Calculated properties

Crystal & Symmetry & Case & Method & Remark & Initial-state ΔBE(C 1s) vs. defect-free crystal (single atom at r = 1.4 Å from defect center) [eV] & Initial-state C 1s core-level binding-energy shift relative to the perfect crystal (single atom 2.4 Å from the defect center, lower value of the 2 inequivalent sites at that distance) [eV] & C 1s BE shift vs. defect-free bulk in the initial-state approximation (single atom 2.4 Å from the defect centre, higher-valued of 2 environments at this distance) [eV] & Initial-state C 1s core-level binding-energy shift relative to the perfect crystal (single atom 2.5 Å from the defect center, lower value of the 2 inequivalent sites at that distance) [eV] & C 1s BE shift vs. defect-free bulk in the initial-state approximation (single atom 2.5 Å from the defect centre, higher-valued of 2 environments at this distance) [eV] & Si 2p core-electron binding energy shift ΔCEBE referenced to defect-free bulk (initial-state model, mean of 2 atoms at a distance of 2.6 Å from the defect centre) [eV] \\
\hline
4H-SiC & P63mc & Be on Si's site next to Mg on Si's site, 4H polytype, charge -2, on the Si site with 4 C at 1.88 to 1.89 Å & r²SCAN & such values missed their lab check; the ground state's spin is unsure & -0.52 & -1.55 & -1.43 & -1.88 & -1.80 & -1.14 \\